CaCu9Cd2 (space group #127)
functional: DFT-r2SCAN
computed band gap: 0.00 eV

WNiRhIr (space group #119)
functional: DFT-r2SCAN
remark: metallic, and in good metals electrons carry most of the heat
bulk over shear modulus: 2.17
longitudinal sound speed: 5.57 km/s
transverse sound speed: 2.97 km/s
mean sound speed: 3.32 km/s
Debye temperature: 415 K
minimum lattice thermal conductivity: 1.1 W/(m K)

C9H17NO3 (space group P-1)
functional: r2SCAN+SOC
r2SCAN gap with the coupling: 4.99 eV

Na3Sc3ZrSe8 (space group #166)
functional: r2SCAN shifted to the HSE06 gap
refractive index at long wavelengths: 2.59
electronic permittivity: 6.70
refractive index at 589 nm: 2.98
birefringence at long wavelengths: 0.295
birefringence at 589 nm: 0.573
onset of direct absorption at 1 per μm: 2.01 eV